Calculated properties

At the r2SCAN with HSE06 band edges level, a selenium-on-gallium antisite (SeGa) in Ga2SiSe in I-42d, No. 122 shows an unpaired-electron count n_unp at a net charge of +1 of 0.00, an unpaired-electron count n_unp at a net charge of 0 of 1 and an unpaired-electron count n_unp at a net charge of -1 of 0.00.
At the r2SCAN with HSE06 band edges level, substitutional lithium on the magnesium site (LiMg) in magnesium disulfate (MgS2O7) in P-1, No. 2 (site 1a at 0 0 0) (remark: further charges may be stable) shows an unpaired-electron count n_unp at a net charge of 0 of 1 and an unpaired-electron count n_unp at a net charge of -1 of 0.00.
At the r2SCAN with HSE06 band edges level, a phosphorus vacancy defect (VP) in KSi2P3 in C2/c, No. 15 (site 8f at 0.15 0.32 0.82) shows an unpaired-electron count n_unp at a net charge of +1 of 0.00, an unpaired-electron count n_unp at a net charge of 0 of 1 and an unpaired-electron count n_unp at a net charge of -1 of 0.00.
At the r2SCAN with HSE06 band edges level, substitutional tantalum on the zirconium site (TaZr) in zirconium(IV) fluoride (ZrF4) in P21/c, No. 14 (remark: further charges may be stable) shows an unpaired-electron count n_unp at a net charge of +1 of 0.00 and an unpaired-electron count n_unp at a net charge of 0 of 1.
At the r2SCAN+rVV10 with HSE06 band edges level, a tellurium vacancy defect (VTe) in indium sesquitelluride (In2Te3) in I41md, No. 109 (site 8b at 0 0.24 0.23) shows an unpaired-electron count n_unp at a net charge of +2 of 0.00, an unpaired-electron count n_unp at a net charge of 0 of 0.00, an unpaired-electron count n_unp at a net charge of -1 of 1 and an unpaired-electron count n_unp at a net charge of -2 of 0.00.
At the r2SCAN with HSE06 band edges level, substitutional manganese on the copper site (Mn_Cu) in ilmenite-type VCuO3 in R-3, No. 148 shows an unpaired-electron count n_unp at a net charge of +1 of 5.
At the r2SCAN with HSE06 band edges level, N on O's site in Hf2ON2 in I4/mmm shows an unpaired-electron count n_unp at a net charge of 0 of 1 and an unpaired-electron count n_unp at a net charge of -1 of 0.00.
According to r2SCAN with HSE06 band edges, substitutional zirconium on the scandium site (ZrSc) in cesium scandium double molybdate (CsScMo2O8) in P-3m1, No. 164 (remark: further charges may be stable) has an unpaired-electron count n_unp at a net charge of +1 of 0.00 and an unpaired-electron count n_unp at a net charge of 0 of 1.
According to r2SCAN with HSE06 band edges, I on Ge's site in diamond-cubic Ge in Fd-3m (remark: further charges may be stable) has an unpaired-electron count n_unp at a net charge of +2 of 1, an unpaired-electron count n_unp at a net charge of +1 of 0.00, an unpaired-electron count n_unp at a net charge of 0 of 1 and an unpaired-electron count n_unp at a net charge of -2 of 1.
At the r2SCAN with HSE06 band edges level, a strontium vacancy defect (VSr) in double perovskite UMgSr2O6 shows an unpaired-electron count n_unp at a net charge of +3 of 1, an unpaired-electron count n_unp at a net charge of +2 of 0.00, an unpaired-electron count n_unp at a net charge of +1 of 1, an unpaired-electron count n_unp at a net charge of -1 of 1 and an unpaired-electron count n_unp at a net charge of -2 of 0.00.
According to r2SCAN with HSE06 band edges, substitutional niobium on the zirconium site (NbZr) in Ba6SrZrB6O18 in R-3, No. 148 (remark: further charges may be stable) has an unpaired-electron count n_unp at a net charge of +1 of 0.00, an unpaired-electron count n_unp at a net charge of 0 of 1 and an unpaired-electron count n_unp at a net charge of -1 of 2.
According to r2SCAN with HSE06 band edges, substitutional chromium on the zinc site (CrZn) in IGZO (ZnInGaO4) in R3m, No. 160 (remark: further charges may be stable) has an unpaired-electron count n_unp at a net charge of +4 of 0.00, an unpaired-electron count n_unp at a net charge of +3 of 1, an unpaired-electron count n_unp at a net charge of +2 of 2 and an unpaired-electron count n_unp at a net charge of +1 of 3.
At the r2SCAN with HSE06 band edges level, substitutional nickel on the magnesium site (NiMg) in MgAg2GeS4 in I-4, No. 82 (remark: further charges may be stable) shows an unpaired-electron count n_unp at a net charge of +1 of 3, an unpaired-electron count n_unp at a net charge of 0 of 2 and an unpaired-electron count n_unp at a net charge of -1 of 1.
According to r2SCAN+rVV10 with HSE06 band edges, substitutional zirconium on the yttrium site (ZrY) in YRbS2 in R-3m, No. 166 (remark: further charges may be stable) has an unpaired-electron count n_unp at a net charge of +1 of 0.00 and an unpaired-electron count n_unp at a net charge of 0 of 1.
At the r2SCAN with HSE06 band edges level, a tantalum-on-sodium antisite (TaNa) in Ta4Na2O11 in R-3c, No. 167 (remark: further charges may be stable) shows an unpaired-electron count n_unp at a net charge of +4 of 0.00, an unpaired-electron count n_unp at a net charge of +3 of 1 and an unpaired-electron count n_unp at a net charge of +2 of 0.00.
According to r2SCAN+rVV10 with HSE06 band edges, substitutional carbon on the phosphorus site (CP) in orthorhombic silicon monophosphide in Cmc21, No. 36 (site 4a at 0 0.11 0.35) has an unpaired-electron count n_unp at a net charge of 0 of 1 and an unpaired-electron count n_unp at a net charge of -1 of 0.00.